Q: What does r2SCAN give for a barium substitutional on europium in Fe<sub>2</sub>EuSi<sub>2</sub> in I4/mmm, no. 139 (1 in 5) (remark: doubtful)?
A: The substitutional energy is 1.8 eV.